DFT results

At the RPBE//rev-vdW-DF2 level, the bond-breaking step CH₃NH* → CH₃* + NH* on η2-CuAl(001) (b < c < a) terminated in Al/Cu (remark: not checked against measurements) shows a reaction energy for separately adsorbed reactants and products of -0.06 eV. According to PBE0-D3(BJ) on r2SCAN+rVV10 geometries, the reaction Ge-O + CH3OH → Ge-OCH3 + H-O of one molecule with one Ge-O bond in GeO₂ glass (average of 3 typical bonds) (remark: the same calculation in r2SCAN+rVV10 missed its lab check on reaction energies; a learned potential made the glass; at some sites the attacked bond doesn't fully break) has an overall reaction energy from the free gas molecule and guest-free glass to the product (negative if downhill) of 0.48 eV. According to RPBE//rev-vdW-DF2, the reaction Hf(cyclo[CCHCHCHCH])Cp(NH)* → HfCp(NH)* + cyclo[CCHCHCHCH]* on Hf/N-terminated HfN(100) (remark: this method puts whole depositions too far uphill) has a reaction energy for separately adsorbed reactants and products of 0.91 eV. At the PBE0-D3(BJ) on r2SCAN+rVV10 geometries level, the reaction Ge-Se + NH3 → Ge-NH2 + H-Se of one molecule with one Ge-Se bond in amorphous GeSe (lowest found in a search over such bonds) (remark: the same calculation in r2SCAN+rVV10 missed its lab check on reaction energies; a learned potential made the glass) shows an overall reaction energy from the free gas molecule and guest-free glass to the product (negative if downhill) of 0.52 eV. At the rev-vdW-DF2//r2SCAN+rVV10 level, the reaction OH* + H* → H2O(g) (recombinative desorption) at an adatom and the nearest rest atom (N-H and Al-OH) on otherwise H-covered AlN(0001)-2×2 with N adatoms (1.00 nm² cell) (remark: not checked against measurements; other bonds change too) shows a ΔE_rxn (separated products) of 4.06 eV, a reaction energy ΔE before by-product desorption, products adsorbed of 1.63 eV and an E_des of the gaseous product of 2.43 eV. At the r2SCAN+rVV10 level, the reaction O-Hf(NMe2)3* + O → O-HfO(NMe2)2* + NMe2 (ligand's substitution by a radical; following O-H* + Hf(NMe2)4 → O-Hf(NMe2)3* + HNMe2; the grafted Hf is bonded to two O of the surface) on hydroxylated monoclinic HfO₂(1̄11) surface with terminal and bridging OH densities of 2.3 and 2.3 nm⁻², respectively (surface supercell of 1.31 nm²) (remark: not checked against measurements) shows a ΔE_rxn from the separated reactants to the separated products of -1.12 eV. At the RPBE//rev-vdW-DF2 level, the dissociation of adsorbed NH₃ into adsorbed NH₂ and H on Ru(101̄5) with 1.8 preadsorbed Cp ligands per nm² (A = 1.69 nm²) (remark: not checked against measurements) shows a reaction energy for separately adsorbed reactants and products of -0.70 eV. According to r2SCAN+rVV10, the reaction O-H* + ZrCl4 → O-ZrCl3* + HCl (first ligand exchange) on a-InGaZnO₄ at a surface coverage of 6.9 OH/nm² (simulation cell of area 1.16 nm²) (remark: not checked against measurements; one patch of a glass that a learned potential made) has a ΔE from infinitely separated reactants to infinitely separated products for the best of the sites tested of -1.39 eV. At the RPBE//rev-vdW-DF2 level, the reaction Al(hfac)(CH3)2* → Al(CH3)2* + hfac* on Al/Cu-terminated θ-CuAl2(101) (hfac: hexafluoroacetylacetonate) (remark: this method puts whole depositions too far uphill; the surface itself rearranges) shows a reaction energy for separately adsorbed reactants and products of 0.72 eV. At the optB88-vdW//rev-vdW-DF2 level, the reaction Si3H8* → SiH3SiH2SiH2* + H* on Si-terminated C54-TiSi2(111) precovered with 3.7 N(CH3)2 per nm² (1.36 nm² cell) (remark: not checked against measurements; an adsorbed state may be short-lived; it may split as it lands; the layer rearranges into a higher form than its reference, and a lower one may exist) shows a reaction energy for separately adsorbed reactants and products of -0.06 eV. At the RPBE//rev-vdW-DF2 level, the reaction SiCl* → Cl* + Si* on Co/Si-terminated CoSi2(110) (remark: not checked against measurements) shows a reaction energy for separately adsorbed reactants and products of 0.60 eV. According to optB88-vdW//rev-vdW-DF2, the reaction SiH3N(CH3)2* → N(CH3)2* + SiH3* on Mo/Si-terminated tetragonal MoSi2(110) (remark: not checked against measurements) has a reaction energy for separately adsorbed reactants and products of 0.20 eV. At the rev-vdW-DF2 on r2SCAN+rVV10 geometries level, the reaction Si-O + CH3OH → Si-OCH3 + H-O of one molecule with one Si-O bond in amorphous Si2N2O (at one 1.64 Å bond picked as typical, with the attacked Si bonded to 1 O and 3 N, and the leaving O to 2 Si at an angle of 128° to the bond) (remark: the same calculation in r2SCAN+rVV10 missed its lab check on reaction energies; a learned potential made the glass; other bonds change too; the attacked bond doesn't fully break) shows an overall reaction energy from the free gas molecule and guest-free glass to the product (negative if downhill) of 1.97 eV. At the HSE06-D3(BJ)//r2SCAN+rVV10 level, the etch step *OH + *OH → *O + H2O(g) (H2O forming from OH and a neighbouring OH; once the site has reacted with 2 HF) on bare rutile SnO2(110) (1.29 nm² cell) (remark: not checked against measurements; sensitive to the slab's thickness; the initial surface may have a lower form) shows a ΔE_rxn (to separated products) of 3.57 eV and a reaction energy with the products still on the surface, before desorption of 1.53 eV. According to optB88-vdW//rev-vdW-DF2, the surface reaction of adsorbed Si₃H₈ with adsorbed Br, giving adsorbed SiH₃SiH₂SiH₂ and HBr, on Si-terminated tetragonal WSi₂(112) carrying 6.4 pre-adsorbed Br per nm² (A = 1.24 nm²) (remark: not checked against measurements; the surface itself rearranges; the layer rearranges into a higher form than its reference, and a lower one may exist; the layer rearranges into a lower form than its reference; the layer has a lower arrangement that the search missed) has a reaction energy for separately adsorbed reactants and products of 1.55 eV. According to r2SCAN+rVV10, the reaction O-H* + VCl4 → O-VCl3* + HCl (first ligand exchange) on hydroxylated (0001) surface of α-Al₂O₃ with a bridging OH density of 15.3 nm⁻² (surface supercell of 1.37 nm²) (remark: not checked against measurements) has an E_rxn at the most stable site found (separated products vs. separated reactants) of -1.43 eV.